Simulation summary

formula; symmetry; theory; result
KNpVBr6; P-31c; r2SCAN+U; "first-neighbor distance r(V–Br) 2.68 Å; first-neighbor distance r(Np–Br) 2.91 Å; first-neighbor distance r(K–Br) 3.29 Å"
Ba2Zn3Al5; Ibam; r2SCAN meta-GGA; "mean Bader basin volume V_Bader of Ba 26.3 Å^3; mean Bader basin volume V_Bader of Zn 24.0 Å^3; mean Bader basin volume V_Bader of Al 20.3 Å^3"
K3Y3US8; R-3m; r2SCAN+rVV10; heat of formation -2.11 eV atom⁻¹
YTeO3(NO3); Cmce; r2SCAN+rVV10; "Bader partial charge averaged over Y sites 2.32 e; Bader partial charge averaged over N sites 0.88 e; Bader partial charge averaged over Te sites 2.45 e; Bader partial charge averaged over O sites -0.94 e"
Rh2Ir3; I4/mmm; r2SCAN meta-GGA; "NN Ir–Ir separation 2.69 Å; first-neighbor distance r(Rh–Ir) 2.70 Å"
Pd14InSb; P4/mmm; r2SCAN meta-GGA; "Bader partial charge averaged over Pd sites -0.12 e; Bader partial charge averaged over In sites 0.88 e; Bader partial charge averaged over Sb sites 0.73 e"
ZrGe2F8; C2/m; HSE06 hybrid DFT; calculated E_gap 5.65 eV
Na3PdH4; Pmn21; r2SCAN meta-GGA; "unscreened Drude plasma frequency ħω_p 2.73 eV; smallest eigenvalue of the unscreened plasma frequency tensor 1.76 eV; position of the lowest plasmon resonance 2.70 eV; interband threshold energy Eib 1.02 eV; extent of the optically clear region above the plasmon energy 0.45 eV; plasmonic FOM (−Re ε/Im ε) at 633 nm 0.19"